rock-salt InN (Fm-3m), started as Pmmn; GFN1-xTB (tight binding); E − E<sub>ZB</sub> 133.6 meV per atom
rock-salt gallium(III) arsenide; LDA (remark: doubtful: it includes the strain energy of another functional's geometry); E − E<sub>ZB</sub> 268.5 meV per atom
boron monophosphide (P6<sub>3</sub>/mmc); PBE (remark: doubtful: it includes the strain energy of another functional's geometry); E − E<sub>ZB</sub> 1194 meV per atom
rock-salt magnesium telluride; r²SCAN; E − E<sub>ZB</sub> 71.86 meV per atom
6H-carborundum (P6<sub>3</sub>mc), started as P63mc (form 2); revPBE (remark: doubtful: it includes the strain energy of another functional's geometry); E − E<sub>ZB</sub> -0.38 meV per atom
NaCl-type aluminium arsenide; r2SCAN+D3(BJ) (remark: doubtful: it includes the strain energy of another functional's geometry); E − E<sub>ZB</sub> 330.1 meV per atom
wurtzite boron monoarsenide (P6<sub>3</sub>mc); PET-MAD-S 1.6 (machine-learned potential); E − E<sub>ZB</sub> 15.67 meV per atom
wurtzite AlSb (P63mc); r²SCAN; E − E<sub>ZB</sub> 7.44 meV per atom
zinc telluride (P6<sub>3</sub>/mmc); PET-MAD-S 1.6 (machine-learned potential); E − E<sub>ZB</sub> 357.0 meV per atom
ZnO (P63/mmc); LDA; E − E<sub>ZB</sub> 286.9 meV per atom
zinc(II) selenide (P4/nmm); r2SCAN+rVV10 (remark: doubtful: it includes the strain energy of another functional's geometry); E − E<sub>ZB</sub> 196.2 meV per atom
CdS (P-6m2); MACE-MPA-0 (machine-learned potential) (remark: doubtful: it includes the strain energy of another functional's geometry); E − E<sub>ZB</sub> 279.5 meV per atom
BeSe (P63/mmc); LDA (remark: doubtful: it includes the strain energy of another functional's geometry); E − E<sub>ZB</sub> 452.4 meV per atom
gallium(III) phosphide (P6<sub>3</sub>/mmc); LDA (remark: doubtful: it includes the strain energy of another functional's geometry); E − E<sub>ZB</sub> 391.3 meV per atom
cadmium(II) oxide (P6<sub>3</sub>/mmc); optB88-vdW; E − E<sub>ZB</sub> 319.7 meV per atom
wurtzite mercuric selenide; PBE (remark: doubtful: it includes the strain energy of another functional's geometry); E − E<sub>ZB</sub> 5.15 meV per atom